Task: estimate the r2SCAN+rVV10 result for a sheet of Sn4PtS3Se7 (space group Cm) (1 layer) (remark: doubtful).
Answer: E_vac − E_VBM 6.28 eV